Computed values

* Sc2AgGe2 [P4/mbm]: DFT (r2SCAN) cell volume per atom 18.7 Å^3/atom
* MnCo₃Ge₂ [P-3m1, #164]: r2SCAN, from the Fermi surface mean free-carrier plasma frequency ωpl 4.50 eV
* Ti3Ge [I-4], (110) surface: DFT (r2SCAN) (remark: on (110), next to Ti) r2SCAN activation energy for dissociation of adsorbed H₂ 0.06 eV, H₂ dissociated-state energy with the fragments next to each other (r2SCAN meta-GGA) -1.71 eV, r2SCAN transition-state energy for H₂ dissociation -0.28 eV
* GdTa₃O₉ [P2₁/m, #11]: r2SCAN+rVV10 rigidity modulus 94 GPa, modulus of elasticity 234 GPa